First-principles data

At the rev-vdW-DF2 level, the loss of one H atom from adsorbed CH$_{2}$CH(O)CCH to the Rh(100) surface, leaving CHCCH(CH)O* and H* (remark: this method missed its lab check) shows an activation barrier from the adsorbed reactant of 0.48 eV.

According to r2SCAN, an O atom (bonded to 3 Ga; 3.27 Å from the defect) at an O vacancy holding one H (charge -1; as H on metal; the missing O was bonded to 3 Ga; nearest metals Ga at 1.9 Å, Ga at 2.0 Å, Ga at 2.5 Å, Ga at 2.9 Å and Zn at 3.0 Å) in amorphous Ga-Zn oxide (Ga:Zn = 5:1) (remark: such values missed their lab check; a learned potential made the glass; metals trap two of the electrons; includes a lasting rearrangement of the glass; the sign means little, as η is near 1) has a quadrupole coupling C_Q of ¹⁷O of 3.73 MHz and a field-gradient asymmetry η of 0.92.

At the HSE06 ΔSCF on r²SCAN+rVV10 geometries level, a surface Hf atom (bonded to 7 O and F; 5.5 Å below the adsorbate-free surface's top heavy atom) beside intact adsorbed AlMe3 on fluorinated (-111) facet of m-HfO$_{2}$ (θ_F = 18.3 nm⁻²) (areal coverage of 0.76 per square nanometer) (remark: its lab check passed, but had no case like this; the surface is metastable, as it has a lower form; partly dissociated, with a bond stretched by over 18%; at best metastable, as a reacted form is lower; a bond of the surface opens; less sure for a transition metal in a compound) shows a core-level Hf 4f7/2 binding-energy shift (relative to the substrate's own line) of 0.05 eV.

At the r²SCAN molecular dynamics level, one impact of a neutral 50 eV Ar atom on amorphous SiO$_{2}$ functionalized with 2.1 trimethylsilyloxy and 2.1 OH groups per nm² (normal incidence (θ = 0°), target point 0.1 Å from the highest Si atom, passing 1.55 Å from H 1.8 Å above the top and 1.67 Å from H 1.9 Å above the top, slab held at 0 K, depth below the uppermost host atom (negative values above it)) (remark: the total energy wasn't well conserved; one trajectory, not a mean; a learned potential made the glass) shows a kinetic energy of the projectile (at 24.6 fs) of 4.94 eV, a kinetic energy of the projectile (at 51.1 fs) of 1.37 eV and a kinetic energy of the projectile (at 74.4 fs) of 1.38 eV.

According to DD-RSH-CAM, platinum at an interstitial site (Pt$_\text{i}$) in cubic boron nitride has a distance from the Pt atom to its nearest neighbour, B (charge +2) of 1.90 Å.

At the G0W0@ωB97X-D3(BJ)//ωB97X-D3(BJ) level, gaseous PtCl2(cod) (name: dichloro(1,5-cyclooctadiene)platinum) (remark: not checked against measurements) shows a binding energy of occupied level 13 (counted from the highest, with levels of like energy grouped) of 13.5 eV, a binding energy of occupied level 14 (counted from the highest, with levels of like energy grouped) of 14.0 eV, a binding energy of occupied level 15 (counted from the highest, with levels of like energy grouped) of 15.3 eV, a binding energy of occupied level 16 (counted from the highest, with levels of like energy grouped) of 15.7 eV, a binding energy of occupied level 17 (counted from the highest, with levels of like energy grouped) of 16.6 eV and a binding energy of occupied level 18 (counted from the highest, with levels of like energy grouped) of 17.7 eV.

At the rev-vdW-DF2 level, AlH2Cp adsorbed on Al/Cu-terminated θ-CuAl2(101) shows a longest Al-H bond length within the adsorbate of 1.74 Å.

According to rev-vdW-DF2, the SiH$_{3}$SiHSiH$_{3}$–H bond-breaking step Si$_{3}$H$_{8}$* → SiH$_{3}$SiHSiH$_{3}$* + H* on Si-terminated NiSi$_{2}$(111) with 1.7 PF$_{3}$ nm⁻² preadsorbed (periodic surface cell of 1.15 square nanometres) (remark: this method missed its lab check on clean surfaces' barriers; an adsorbed state may be short-lived) has a reverse activation barrier from the separately adsorbed products of 1.48 eV.

According to B3LYP-D4/C-PCM, the aqueous cleavage of the Ge-Ge bond of GeH2(OH)-GeH3 (a cluster model of germanium) by HF2⁻ with NH4⁺ (3 further explicit waters, etchant at 1 mol/L, its parts already together, direct path with no adduct) (remark: this method missed its lab check; ωB97M-V's barriers for Ge and SiGe are far above those from measured etch rates) has a Gibbs energy rise at 25 °C (between the two points that set ωB97M-V's barrier) of 142.7 kJ/mol.

At the r2SCAN level, La,H-codoped polar orthorhombic HfO$_{2}$ (Pca2₁) with La on 6.25% of cation sites and H on 3.12% of anion sites (unstressed, disorder represented by a single Hf$_{30}$La$_{2}$O$_{62}$H$_{2}$ quasirandom cell) (remark: not checked against measurements) shows a lattice constant a of 5.274 Å, a lattice constant b of 5.061 Å and a lattice constant c of 5.097 Å.

At the r2SCAN level, nitrogen trapped by the molybdenum vacancy in molybdenum monophosphide [P-6m2] (N coordinated by 3 P and 1 Mo) (remark: rough, from a coarse k-mesh) shows a relaxation volume of -2.0 Å³.

At the r²SCAN on HSE06 geometries level, zirconium-site osmium (Os$_\text{Zr}$) in monoclinic zirconium(IV) oxide [P2$_{1}$/c] (charge +3, spin 1/2, about C1 symmetry, nucleus: O with 1 Os at 1.82 Å and 2 Zr at 2.30 to 2.32 Å, 1.82 Å from the atom with the most spin) (remark: in a test radical the isotropic part was over 25% off the all-electron value) shows an isotropic ¹⁷O hyperfine coupling a of -4.19 MHz and an axial ¹⁷O hyperfine coupling b (A∥ = a + 2b) of -12.9 MHz.